DD-r2SCANH gives BaCO3 in Ama2 a computed energy band gap of 8.03 eV. LC-ωPBE predicts that Li3YAs2 in P-3m1 has a computed energy band gap of 4.67 eV. r2SCAN+rVV10 predicts that tetragonal ScGeO in P4/nmm has a computed energy band gap of 0.00 eV. DD-RSH-CAM gives tetragonal K2CdGeS4 in I-4 a computed energy band gap of 4.25 eV. revM06 predicts that orthorhombic In2S2Se in Immm has a computed energy band gap of 2.63 eV. HSE03+SOC predicts that NbRuIrCo in Pmmm (-1.6% biaxial strain in the (001) plane) has a computed energy band gap of 0.00 eV. DFT-HSE06 gives SrCaCo4Ge4 in Cmmm a computed energy band gap of 0.00 eV. DFT-HSE06 gives tetragonal CuHg2AlSe4 in I-42m a computed energy band gap of 0.85 eV.